DFT results

At the hybrid DFT (HSE06) level, Ca₂O₆TaTl in #14 shows a calculated least direct gap of 3.98 eV.